Simulation summary

When LISe (LiInSe$_2$) (I4/mcm) is calculated with CHGNet 0.3.0 (machine-learned potential), the volume is 23.5 Å³/atom.